{"compound": "BaY2S4 (barium yttrium sulfide)", "space_group": "#63", "system": "at T = 600 K", "method": "r²SCAN+rVV10", "lattice thermal conductivity (a) [W/(m K)]": 2.1, "lattice thermal conductivity (b) [W/(m K)]": 1.4, "lattice thermal conductivity (c) [W/(m K)]": 1.4}
{"compound": "CaMgPSbSr", "space_group": "#36", "system": "at T = 300 K", "method": "r²SCAN+rVV10", "lattice thermal conductivity (a) [W/(m K)]": 4.4, "lattice thermal conductivity (b) [W/(m K)]": 2.3, "lattice thermal conductivity (c) [W/(m K)]": 2.6}
{"compound": "Ba2AgTeO6", "space_group": "I4/m", "system": "at 300 K", "method": "DFT-r2SCAN", "lattice thermal conductivity [W/(m K)]": 2.5, "isotopically pure lattice thermal conductivity [W/(m K)]": 2.5, "lattice thermal conductivity in 100 nm grains [W/(m K)]": 2.0, "lattice thermal diffusivity [mm²/s]": 1.1, "isochoric heat capacity [MJ/(m³ K)]": 2.34, "heat capacity weighted anharmonic linewidth percent of frequency": 4.1}
{"compound": "In2S3 (indium(III) sulfide)", "space_group": "#169", "system": "at T = 600 K", "method": "r²SCAN+rVV10", "lattice thermal conductivity [W/(m K)]": 1.1, "isotopically pure lattice thermal conductivity [W/(m K)]": 1.1, "lattice thermal conductivity in 100 nm grains [W/(m K)]": 0.80, "lattice thermal diffusivity [mm²/s]": 0.70, "isochoric heat capacity [MJ/(m³ K)]": 1.57, "heat capacity weighted anharmonic linewidth percent of frequency": 4.8}